Formula & Symmetry & Case & Method & Remark & Result \\
\hline
perovskite compound PbZrO$_3$ & - & equilibrium R3c lattice, pseudocubic axes a, b, c from shortest to longest & r²SCAN+rVV10 & - & lattice constant a 4.152 Å; lattice constant b 4.152 Å; lattice constant c 4.153 Å; volume per formula unit 71.61 Å³ \\
gas-phase reaction NbCl4(NHtBu) → NbCl4 + NHtBu & - & - & ωB97M-V//PBE0-D3(BJ) & not checked against measurements & bond dissociation enthalpy at 298 K 247.4 kJ/mol; Gibbs energy of reaction at 298 K and 1 bar 190 kJ/mol; Gibbs energy of reaction at 500 K and 1 bar 149 kJ/mol; Gibbs energy of reaction at 700 K and 1 bar 110 kJ/mol \\
gas-phase dissociative electron attachment e⁻ + SeH(NMe2) → SeH⁻ + NMe2 & - & - & PBE0-D3(BJ)//ωB97X-D3(BJ) & not checked against measurements & thermochemical threshold energy at 0 K -0.14 eV \\
zinc blende GaP & No. 216 & phosphorus–gallium divacancy (V$_{\mathrm{P}}$–V$_{\mathrm{Ga}}$), charge +2, spin 1, about Cs symmetry, nucleus: Ga with 4 P at 2.35 to 2.37 Å, 4.43 Å from the atom with the most spin, mean of 2 alike & r²SCAN on HSE06 geometries & the isotropic part lacks core polarization; in a test radical the isotropic part was over 25% off the all-electron value & isotropic ⁶⁹Ga hyperfine coupling a -19.5 MHz; axial ⁶⁹Ga hyperfine coupling b (A∥ = a + 2b) 0.75 MHz \\
Hf-doped β-Ga$_2$O$_3$ (C2/m, 1.67% of Ga sites substituted, 6.3×10²⁰ cm⁻³) & - & periodically repeated neutral dopants, site with 6 O neighbors, r2SCAN lattice constants of the pristine host, no SOC & LAK on r²SCAN geometries & not checked against measurements & Fermi level above the conduction band edge (undoped host with as many electrons in jellium) 0.820 eV \\
fragmentation of surface-bound Rh(acac)(CO)$_2$ into Rh(CO)$_2$ and acac adsorbates on rhodium (211) & - & acac: acetylacetonate & harmonic transition-state theory on r²SCAN+rVV10//rev-vdW-DF2 & the same calculation in rev-vdW-DF2 missed its lab check on barriers; the slab's lower magnetic state isn't used & log10 of the forward rate constant in s⁻¹ (200 °C) 9.0; log10 of the forward rate constant in s⁻¹ (300 °C) 9.6; log10 of the forward rate constant in s⁻¹ (400 °C) 10.0; log10 of the backward rate constant in s⁻¹ (300 °C, per site at unit coverages) 6.8; log10 of the reaction probability per collision from the gas (300 °C) 0.0 \\
gaseous trimethylamine (NMe3) & - & C atom (bonded to 3 H and N; one of 3 alike), isolated molecule & RPBE ΔSCF on r²SCAN+rVV10 geometries & - & core-level C 1s binding energy (from the vacuum level, calibrated to one measured line) 291.22 eV; core-level C 1s binding-energy shift (relative to C bonded to 4 H in gaseous CH4) 0.38 eV \\
gas-phase reaction MoCl3(NMe2)2 → MoCl2(NMe2)2 + Cl & - & - & a collision-limit estimate on ωB97M-V//PBE0-D3(BJ) & not checked against measurements; a ground state's spin is unsure & log10 of an upper bound on the high-pressure rate constant in s⁻¹ (200 °C) -12.7; log10 of an upper bound on the high-pressure rate constant in s⁻¹ (300 °C) -7.7; log10 of an upper bound on the high-pressure rate constant in s⁻¹ (400 °C) -4.2 \\
hexagonal GaN & - & native gallium interstitial, charge state +3 & DFT (r2SCAN) & such values missed their lab check & initial-state N 1s binding-energy shift from the perfect crystal (mean over 3 atoms 1.9 Å from the defect's centre) 1.97 eV; initial-state N 1s binding-energy shift from the perfect crystal (mean over 3 atoms 2.5 Å from the defect's centre) 1.68 eV; initial-state N 1s binding-energy shift from the perfect crystal (mean over 3 atoms 3.8 Å from the defect's centre) 1.08 eV \\
tetragonal TaAs & No. 109 & self-supporting film (orientation (001), thickness 0.59 nm), thickness: 4 atomic layers, surfaces: nonequivalent, top termination: Ta, temperature: 300 K, current direction: less conductive in-plane <100> & PBEsol on rescaled r²SCAN geometries & not checked against measurements & ballistic conductance per width (Fermi level shifted by -0.2 eV) 4.77 G₀/nm; ballistic conductance per width (Fermi level shifted by -0.1 eV) 3.89 G₀/nm; ballistic conductance per width (Fermi level shifted by +0.1 eV) 3.54 G₀/nm; ballistic conductance per width (Fermi level shifted by +0.2 eV) 4.22 G₀/nm \\
orthorhombic HfO$_2$ & No. 29 & zirconium-on-hafnium substitution & r²SCAN with HSE06 band edges & the carriers may be the host's own; a charge may not be stable & zero phonon line (hole capture at charge -4) 5.43 eV; relaxation energy (hole capture at charge -4) 0.82 eV; mean phonon energy (hole capture at charge -4) 49 meV; lower bound on the Huang Rhys factor (hole capture at charge -4) 16.5; classical barrier to nonradiative capture (hole capture at charge -4) 6.50 eV; emission width at 300 K (hole capture at charge -4) 0.55 eV \\
layer of atomically adsorbed carbon on the (131) face of C54 TiSi$_2$ terminated by Si and Ti (indexed with a < b < c) & - & slab area 1.11 × 10⁻¹⁴ cm² per cell & optB88-vdW//rev-vdW-DF2 & not checked against measurements; the surface itself rearranges; at best metastable in rev-vdW-DF2 & mean formation energy per adsorbate (11.8 per nm², against CH4(g) and H2(g)) 1.91 eV \\